First-principles data

Compound & Space group & Functional & Result \\
\hline
olivine nickel(III) phosphate & - & r2SCAN+U & root-mean-square displacement of Ni along one axis at 298 K 0.067 Å; root-mean-square displacement of P along one axis at 298 K 0.065 Å; root-mean-square displacement of O along one axis at 298 K 0.084 Å \\
orthorhombic Ba(NH$_3$)(BH$_4$)$_2$ & #62 & r2SCAN meta-GGA & root-mean-square displacement of Ba along one axis at 298 K 0.136 Å; root-mean-square displacement of B along one axis at 298 K 0.153 Å; root-mean-square displacement of N along one axis at 298 K 0.186 Å; root-mean-square displacement of H along one axis at 298 K 0.263 Å \\